Computed values

Formula	Symmetry	Case	Method	Remark	Result
gas-phase formation of SiF3CH3 and CH4 from SiF2(CH3)2 and HF by protonolysis	-	-	ωB97X-D3(BJ)	-	newly formed Si–F bond distance in product 1 1.58 Å; Mayer bond index for the Si-F bond formed in the first product 1.15; Hirshfeld charge of Si in the first product 0.59 e; length of the new hydrogen–carbon bond in the second reaction product 1.10 Å; Mayer bond order of the second product's new hydrogen–carbon bond 1.00
initially clean TiO2-ended tetragonal SrTiO3(001) slab in which 7.4 O nm⁻² have each been replaced by 2 F	-	removal of one surface atom as SrF2(g), periodic surface cell, 1.21 nm² in area	r2SCAN+rVV10	not checked against measurements; a rebuilt layer, which a real surface needn't reach; an upper bound; the slab may be too thin	energy cost of removal at the easiest site found, with any ligands abstracted from the surface 4.58 eV
SiO2 on the polar faces of 4H-SiC (model 4)	-	C atom (bonded to 1 F at 1.39 Å and 3 C at 1.55 to 1.64 Å; bonded to the added F; 1.0 Å into the 4H-SiC from the interface at the Si face (0001) of 4H-SiC) at a regular C-C bond with added 2 F (charge 0; 0.4 Å into the 4H-SiC from the interface at the Si face (0001) of 4H-SiC) in a stack	HSE	one small model of the interface; a bond of the stack has broken; the named bond stays whole, and another breaks	q_C (IAO, ground state) 0.36 e
ordinary-density a-SiO2 from a bond-switching model, with one extra Co atom	-	charge q = +3, E_F − E_VBM = E_g/2, mean of the per-cell minimum-energy sites	r2SCAN+rVV10 on r2SCAN geometries	not checked against measurements; the glass is a bond-switching model; charge or spin leaves the guest in some cells	solution energy relative to bulk Co 8.39 eV; incorporation energy relative to an isolated Co atom 3.50 eV
Mg_3 cluster on bare TiSi2(001) with the C54 (Strukturbericht) structure	-	most favorable adsorption geometry found, cluster unreacted with the surface	r2SCAN+rVV10	this method missed its lab check; rests on an intact structure that is metastable against reacting with the surface; the thin slab distorts; the surface is metastable, as it has a lower form	island binding energy per atom with respect to well-separated adatoms (> 0 if bound) 0.40 eV; E_(N−1) + E_1 − E_N (adsorbed clusters and isolated adatom) 0.76 eV; E_form per atom (vs. bulk metal) 0.18 eV; E_b = (E_slab + n E_atom − E_cluster/slab)/n 1.64 eV
Rh (rhodium)	Fm-3m, No. 225	Ti-H pair (Ti on Rh's site and interstitial H), supercell of 108 sites, pair distance 4.27 Å, 1 shared host neighbour, H with 6 neighbouring Rh	RPBE on rescaled r2SCAN geometries	not checked against measurements	binding energy of the complex (positive if association is favoured) 0.017 eV
clean (100) face of silicon with p(2×2)-ordered buckled dimers	-	band of the Si-Cl stretch of Cl bonded to Si (one mode per cell) at the reacting site after the step MoO2Cl2 → MoO2Cl* + Cl*, computational cell 1.2 nm² in area	GGA-PBEsol	the product may have lower forms	harmonic vibrational wavenumber ν̃ 523 1/cm
InGaZnO4 (R3m) containing 1.4×10²¹ cm⁻³ of Re_In defects (11.1% of In sites)	-	layered Ga/Zn ordering, periodically repeated neutral impurities, r2SCAN lattice of the pure host crystal, spin-orbit coupling not included	r²SCAN	not checked against measurements	Fermi level position above the CBM 1.265 eV
4H-silicon carbide	-	Pt interstitial (Pt_i), 4H polytype, charge +2, atom: Si with 3 C at 1.80 to 1.99 Å and 1 Pt at 2.19 Å, 2.2 Å from the defect	HSE06 ΔSCF on r2SCAN geometries	such values missed their lab check; the frozen core may make Si's shifts 10 to 20% too large	Si 2p XPS chemical shift vs. the equivalent site in the defect-free crystal 1.21 eV; ΔE_B(Si 2p) relative to the perfect-crystal Si site average 1.19 eV
hydroxylated anatase TiO2(001) at a terminal OH coverage of 4.7 nm⁻²	-	C atom (bonded to 3 H and C) of intact adsorbed EtCOOH, θ = 0.78 nm⁻²	r2SCAN ΔSCF on r2SCAN+rVV10 geometries	not checked against measurements; the real surface's full reconstruction is left out	carbon 1s core-level binding-energy shift relative to C bonded to 3 H and C in propanoic acid vapour -0.58 eV; initial-state part of the C 1s shift (relative to C bonded to 3 H and C in gaseous EtCOOH) 0.62 eV; final-state (screening) part of the C 1s shift (relative to C bonded to 3 H and C in gaseous EtCOOH) -1.20 eV
diffusion of the Si vacancy along the coincidence interface of Si-terminated CoSi2(111) with bcc Ta(110)	-	matched at 5:8 surface cells, rotated by 24.7°, Ta strained by 0.5% and -1.5%	GGA-PBEsol	the same calculation in r2SCAN missed its lab check; an idealized interface	migration barrier in the easiest direction minus the bulk's, plus the segregation energy -1.16 eV
pristine p(2×2)-reconstructed Si0.5Ge0.5(100) slab with tilted dimers after O adsorption at 13.1 per nm²	-	reaction H2O(g) → O(surface) + H2(g), periodic surface cell, 1.23 nm² in area	r2SCAN+rVV10	this method missed its lab check on metals; a rebuilt layer, which a real surface needn't reach; one random arrangement of the alloy	mean differential reaction energy over the range from zero to this coverage -1.72 eV
amorphous multicomponent oxide with In, Ga and Zn cations in a mole ratio of 2:1:1	-	metal with the most spin at an O vacancy holding one H (charge 0; with one electron trapped on metals)	LAK on r2SCAN geometries	not checked against measurements; a learned potential made the glass; the isotropic part lacks core polarization; such forms are almost never the stable ones; some sites may ionize in a larger cell; some sites ionize in HSE06; some sites have a separate and much higher structure than the next lower charge's	mean isotropic ⁶⁹Ga HFC over 5 sites where that is Ga 2175 MHz; lowest isotropic hyperfine coupling of gallium-69 over 5 sites where that is Ga 992 MHz; A_iso(⁶⁹Ga), maximum over 5 sites where that is Ga 2993 MHz; 1σ spread of ⁶⁹Ga A_iso over 5 sites where that metal is Ga 807 MHz
O vacancy with added NH near the interface of SiO2 on Si(001) (model 2)	-	depth in a-SiO2 = 1.4 Å, relative to interface 1	HISS	one site in one model; not checked against measurements	binding energy (positive if bound) relative to a free NH radical, charge 0 before and after 5.78 eV; E_b (positive = bound) vs. free NH radical, E_F = E_VBM of Si 5.78 eV; E_b relative to an isolated NH radical (positive if bound), E_F at midgap of Si 5.78 eV; binding energy relative to an isolated NH radical (positive if bound), E_F at the Si conduction-band minimum 5.78 eV
bixbyite indium oxide	-	F interstitial adjacent to Zn substituting for In (F_i–Zn_In), charge -1, spin 1/2, on the In site with 6 O at a mean 2.18 Å, about C1 symmetry, nucleus: Zn with 6 O at 2.01 to 2.28 Å, part of the defect, 2.01 Å from the atom with the most spin	PBEsol on HSE06 geometries	the isotropic part lacks core polarization	isotropic hyperfine coupling constant of ⁶⁷Zn -18.4 MHz; axial hyperfine parameter b(⁶⁷Zn) (where A∥ = a + 2b) 2.65 MHz
HfO2 (hafnium oxide)	Pca21, No. 29	Ta substituting for Hf adjacent to Al substituting for Hf (Ta_Hf–Al_Hf), ground-state structure at each charge state q	HSE	not checked against measurements	defect relaxation volume for q = 0 -6.2 Å3; strain derivative of the formation energy in charge state 0 under tensile biaxial strain in the (001) plane 97 meV/%; strain derivative of the defect formation energy under uniaxial tension along [100], charge state 0 -18 meV/%